Simulation summary

According to PBEsol, on the structure from r2SCAN, of the electrons alone, at long wavelengths, ZnKH3 [R3m] has a refractive index in PBEsol of 1.857 and a birefringence in PBEsol of 0.108. At the PBEsol, on the structure from r2SCAN, of the electrons alone level, V2ZrO6Br2 [P-3m1] shows a refractive index in PBEsol of 2.140 and a birefringence in PBEsol of 0.050.